Calculated properties

Formula	Symmetry	Case	Method	Remark	Result
In5Cl3I2	C2/m	-	DFT (PBEsol)	doubtful: it relaxed to a cell whose proportions differ from the given one's by over 8%	calculated lowest direct band-gap energy E_dir 0.929 eV
ZrTe2	C2/m	(010) surface, 3.9 Å film	optB88-vdW	-	calculated lowest direct band-gap energy E_dir 0.490 eV
Ag2SiS3	Cmc2_1, No. 36	-	hybrid DFT (HSE06)	-	calculated lowest direct band-gap energy E_dir 2.845 eV; directionally averaged hole effective mass (harmonic mean) 0.837 m₀
Lu2TiO5(001)	Cmcm, No. 63	10.3 Å thin film	HSE03	-	calculated lowest direct band-gap energy E_dir 4.300 eV